{"formula": "Au2As2S3TeSe2", "sg": "Cm, #8", "xc": "PBE", "mean bond length between the Au site and its 5 nearest neighbours [Å]": 2.793}
{"formula": "B2 lithium bromide", "experiment": "LiBr (rock salt, Fm-3m): band gap 7.6 eV (mostly low-temperature values)", "xc": "GW (G0W0@PBE)", "calculated band-gap energy [eV]": 4.91}